First-principles data

We ran r2SCAN on Ba2IrAuGe (P4/nmm) and found that its mean Bader basin volume V_Bader of Ba is 31.4 Å³, its mean Bader basin volume V_Bader of Ir is 22.6 Å³, its mean Bader basin volume V_Bader of Au is 44.7 Å³ and its mean Bader basin volume V_Bader of Ge is 25.5 Å³.
We ran r2SCAN shifted to the HSE06 gap on GaMo3S6 (Imm2) and found that its calculated absorption onset energy minus bandgap is 0.22 eV, its energy at which direct absorption first reaches 10 per micrometre is 2.45 eV, its linear absorption coefficient (direct transitions, 589 nm) is 7.4 per μm and its photovoltaic efficiency limit of a 0.5 μm film from direct optical transitions is 21.9 %.
When Mg3Ir3CuGa2 (P-62m) is calculated with r2SCAN, the optical reflectivity R at 450 nm is 45 %, the optical reflectivity R at 550 nm is 51 %, the optical reflectivity R at 633 nm is 56 % and the optical reflectivity R at 650 nm is 56 %.
When Li2PmCoH8 (P-3m1) is calculated with HSE06 (remark: 4f levels left out), the calculated smallest direct gap is 2.78 eV.